hydroxylated (111) surface of MgO bearing 13.1 bridging OH groups per nm², following replacement of 6.6 of these groups per nm² with bromine, reaction OH(surface) + 1/2 Br2(g) → Br(surface) + 1/2 O2(g) + 1/2 H2(g), 0.92 nm² cell | r2SCAN+rVV10 (remark: not checked against measurements; a rebuilt layer, which a real surface needn't reach) | integral reaction energy at this coverage, averaged from zero coverage 2.27 eV
rearranged form of bare C54-TiSi2(001), after adsorbing 3.8 I per nm², reaction I(g) → I(surface), 1.57 nm² cell | rev-vdW-DF2//r2SCAN+rVV10 (remark: not checked against measurements; a rebuilt layer, which a real surface needn't reach; r2SCAN+rVV10's magnetism here may be an artefact) | integral reaction energy at this coverage, averaged from zero coverage -3.10 eV
bare GaAs(110) following chlorine adsorption, 13.3 × 10¹⁴ cm⁻² Cl added, reaction Cl(g) → Cl(surface), 1.35 nm² cell | rev-vdW-DF2//r2SCAN+rVV10 (remark: r2SCAN+rVV10 missed its lab check on metals; a rebuilt layer, which a real surface needn't reach) | integral reaction energy at this coverage, averaged from zero coverage -2.94 eV
fluorinated anatase TiO2(101) with 5.2 terminal and 5.2 bridge-bonded F/nm², after 2:1 F-for-O substitution at 1.7 O/nm², reaction O(surface) + F2(g) → 2 F(surface) + 1/2 O2(g), 1.16 nm² cell | rev-vdW-DF2//r2SCAN+rVV10 (remark: not checked against measurements; a rebuilt layer, which a real surface needn't reach) | integral reaction energy at this coverage, averaged from zero coverage -3.63 eV
germanium (111) surface, fully chlorine-terminated with one Cl per top Ge atom, after adsorbing 4.8 Cl per nm², reaction Cl(g) → Cl(surface), 1.25 nm² cell | RPBE//r2SCAN+rVV10 (remark: r2SCAN+rVV10 missed its lab check on metals; a rebuilt layer, which a real surface needn't reach) | integral reaction energy at this coverage, averaged from zero coverage -2.14 eV
4H-SiC(000-1) with one H per top C atom, after an uptake of 2.0 H nm⁻², reaction 1/2 H2(g) → H(surface), 0.98 nm² cell | (RPA+rSE)@PBEsol//r2SCAN+rVV10 (remark: r2SCAN+rVV10 missed its lab check on metals; a rebuilt layer, which a real surface needn't reach; on the hexagonally stacked one of this polytype's two terraces) | integral reaction energy at this coverage, averaged from zero coverage 0.35 eV
initially bare ZrN(100), after adsorbing 4.8 Br per nm², reaction HBr(g) → Br(surface) + 1/2 H2(g), 0.84 nm² cell | RPBE//r2SCAN+rVV10 (remark: not checked against measurements) | integral reaction energy at this coverage, averaged from zero coverage -1.79 eV
(110) face of W carrying half a monolayer of O adatoms in threefold hollows with 2×1 periodicity, following adsorptive uptake of 14.2 F per nm², reaction F(g) → F(surface), 1.13 nm² cell | rev-vdW-DF2//r2SCAN+rVV10 (remark: r2SCAN+rVV10 missed its lab check; a rebuilt layer, which a real surface needn't reach) | integral reaction energy at this coverage, averaged from zero coverage -4.59 eV